Simulation summary

RPBE gives Cd3CoSe2S2 in Amm2 a magnetic moment per atom of 0.4 μB/atom.

rev-vdW-DF2 gives a sheet of HfZrSe2Te2 in Pm (2 layers) (remark: doubtful) a work function φ of 5.1 eV.

revPBE gives Zr substituting for Na in NaCuAs in P63/mmc (1 in 8) (remark: doubtful: it includes the strain energy of another functional's geometry) a substitution energy of -1.9 eV.

PBEsol+D3 gives the (100) face of KH2N in P4_2/ncm (12.4 Å thin film) (remark: doubtful: it includes the strain energy of another functional's geometry) a surface formation energy of 0.3 J m-2.